First-principles data

With PBEsol0, we obtain for CrSbF6 (R-3, #148) (on the lattice of MoSbF6) (remark: doubtful: it relaxed to a cell whose proportions differ from the given one's by over 8%) a net magnetic moment μ of 0.38 μB/atom. Calculations on ordered Ba0.5Ca0.5AuAg (P-3m1, #164) (at 2 GPa) with hybrid DFT (HSE06) yield a min. optical phonon freq. at Γ (imag. as negative) of 47.78 cm-1. With SG4, we obtain for BaMgAg (P-6m2) a formation energy of -0.11 eV atom⁻¹. Calculations on TiCrNiAl (F-43m, #216) (-2.4% uniaxial strain along [001]) with DFT-LDA yield an average DOS within approximately ±0.2 eV of the Fermi level of 1.744 states/eV per atom, a mean Fermi speed of 1.557 10⁵ m/s, a spin polarisation in the vicinity of the Fermi level of -53.66 % and a maximum atom-resolved spin moment of 2.366 Bohr magnetons. With PET-OMat-S (machine-learned potential), we obtain for In6P2AsSb3 (P3m1, #156) a cell volume per atom of 31.9 Å³/atom. With rSCAN, we obtain for Pt3Pd (Cmmm, #65) (on the lattice of Pt3Cu) an average DOS within approximately ±0.2 eV of the Fermi level of 1.683 states/eV per atom and a mean Fermi speed of 3.468 10⁵ m/s. Calculations on ZrZn2Ga (I4/mmm, #139) with DFT (PBEsol) (remark: without LO-TO splitting) yield a maximum zone-center phonon frequency (no LO-TO splitting) of 228 cm-1. Calculations on CsMgTlF4 (I4mm, #107) with G0W0+BSE yield a lowest direct exciton binding energy of 0.949 eV, a lowest bright exciton energy of 5.768 eV and a RI at 589 nm (incl. excitons) of 1.746. Calculations on ZnAlPSe (R3m) (+2.4% biaxial strain in the (0001) plane, other dimensions held) with r2SCAN0 yield a calculated VBM–CBM gap of 3.79 eV. With hybrid DFT (HSE06), we obtain for LaTi2NiPd (I4mm) a formation energy of -0.34 eV atom⁻¹. Calculations on MgPb2SnTe4 (P2/m, #10) with DFT (r2SCAN) yield a cell volume per atom of 32.1 Å³/atom. With hybrid DFT (HSE06), we obtain for Mg4IrNiIn2 (P-6m2, #187) a calculated VBM–CBM gap of 0.00 eV.